Calculated properties

[DFT-HSE06] A-La2O3, titanium dopant on a lanthanum site, charge +2, spin 1/2, about Cs symmetry, nucleus: La with 7 O at 2.31 to 2.69 Å, 2.67 Å from the atom with the most spin (remark: the isotropic part lacks core polarization): A_iso(¹³⁹La) = -1.93 MHz, b(¹³⁹La) (A∥ = a_iso + 2b) = 27.1 MHz